First-principles data

[r²SCAN] FeCu2Al2In2 [F222] (remark: doubtful): mixing energy relative to FeCu2Al4 and FeCu2In4 in the I4/mmm structure = 57.33 meV per atom